First-principles data

With r²SCAN on HSE06 geometries, we obtain for a pair made of a substitutional Ge impurity at the Si site and a substitutional Ge impurity at the Si site in low quartz (SiO₂) (charge -1, spin 1/2, about C1 symmetry, nucleus: O with 1 Si at 1.59 Å and 1 Ge at 1.85 Å, 1.85 Å from the atom with the most spin) (remark: this charge is never the stable one) a quadrupole coupling eQVzz/h of ¹⁷O of -4.45 MHz and a net spin on the atom (in its Voronoi cell) of 0.160 electrons.